DFT results

[r2SCAN+rVV10] In5Sb5Te90 glass (at.%) (remark: a learned potential made the glass): Young's modulus = 20.8 GPa, mean coordination = 2.49, formation energy = 0.0526 eV/atom
[r2SCAN with HSE06's shift] amorphous Al37Hf35La28 oxynitride with 49% N (remark: a learned potential made the glass): computed Tauc gap = 3.48 eV, refractive index at 633 nm = 2.245
[r2SCAN] B2O3–CaO–Al2O3 glass (33.8 mol% B2O3, 46.2 mol% CaO, 20 mol% Al2O3) (remark: a learned potential made the glass): static dielectric constant = 7.52
[r2SCAN+rVV10] In2O3–ZrO2–SnO2 glass (33.3 mol% In2O3, 34.7 mol% ZrO2, 32 mol% SnO2) (remark: a learned potential made the glass): density = 6.301 g/cm³, Young's modulus = 117 GPa, mean coordination of the cations = 5.90, mean bond length = 2.133 Å, formation energy = -2.28 eV/atom
[r2SCAN with HSE06's shift] Ge32Te10Se58 glass (at.%) (remark: a learned potential made the glass): refractive index at 1550 nm = 2.644
[r2SCAN] Si0.78Al0.22O1.35N0.36 glass (remark: a learned potential made the glass): static dielectric constant = 5.56
[r2SCAN] BaO–TeO2 glass (23 mol% BaO, 77 mol% TeO2) (remark: a learned potential made the glass): static dielectric constant = 18.9
[r2SCAN with HSE06's shift] Ge29Te37Se28S6 glass (at.%) (remark: a learned potential made the glass; this method failed a lab check: Tauc gap, between like materials): computed Tauc gap = 0.934 eV
[r2SCAN with HSE06's shift] amorphous La65Zr27Hf8 oxide (remark: a learned potential made the glass): computed Tauc gap = 5.24 eV, refractive index at 633 nm = 2.087
[r2SCAN+rVV10] SnO2-Ga2O3-In2O3 glass (molar ratio 61.1:20.8:18.1) (remark: a learned potential made the glass): density = 6.359 g/cm³, Young's modulus = 121 GPa, mean coordination of the cations = 5.49, mean bond length = 2.051 Å, formation energy = -1.83 eV/atom
[r2SCAN] glassy Y45Zr33Ti22 (at.%) (remark: a learned potential made the glass): density = 5.110 g/cm³, mean coordination = 11.9, mean bond length = 3.309 Å, formation energy = 0.193 eV/atom
[r2SCAN] amorphous Fe60P24Nb16 (remark: a learned potential made the glass): density = 7.218 g/cm³, mean coordination = 11.8, mean bond length = 2.622 Å, formation energy = -0.222 eV/atom
[r2SCAN with HSE06's shift] C18H26N23Si33 glass (2.713 g/cm3) (remark: a learned potential made the glass; this method failed a lab check: refractive index): refractive index at 633 nm = 2.345
[r2SCAN with HSE06's shift] amorphous Hf74Si26 oxynitride with 11% N (remark: a learned potential made the glass): computed Tauc gap = 4.28 eV, refractive index at 633 nm = 1.992
[r2SCAN with HSE06's shift] amorphous Ge35As33Se32 (remark: a learned potential made the glass): refractive index at 1550 nm = 3.751
[r2SCAN with HSE06's shift] In2O3–SnO2–GeO2 glass (53.8 mol% In2O3, 38.5 mol% SnO2, 7.7 mol% GeO2) (remark: a learned potential made the glass): refractive index at 633 nm = 2.088